DFT results

Formula	Symmetry	Functional	Result
BaCrIO6	No. 149	r²SCAN	m* of holes parallel to the (001) plane 10 m_e
CsTiI2Cl	Cmcm	r2SCAN+U+rVV10	c-axis hole effective mass 1.9 m_e; hole effective mass along [010] 7.3 m_e; m_h* along a 16 m_e